[DFT (PBEsol)] gallium phosphide (GaP), Cl(P), neutral, Cl relaxed off-center (remark: rough, as an atom is too loosely held to be harmonic): on-site force constant of Cl along the softest direction = 0.9 eV/Å², on-site force constant of Cl along the intermediate principal axis = 4.1 eV/Å², Cl self-force constant along the stiffest principal axis = 7.3 eV/Å²